First-principles data

[the study of a defect (r2SCAN, along one configuration coordinate)] corundum (Al2O3), Al-site Mg: full width at half height of the defect luminescence band at 300 K = 0.81 eV, Huang–Rhys parameter S of the defect center = 18.4
[r2SCAN] T2-MgAl2C2 in P-3m1, trigonal, neutral vacant Al site, in the aluminum-rich limit: defect formation energy = 4.57 eV
[r2SCAN] CaZnSn in P63mc, hexagonal: ΔHf = -0.59 eV/atom
[r2SCAN+rVV10] BiGa3Te2 in I4/mmm: ΔHf = -0.12 eV/atom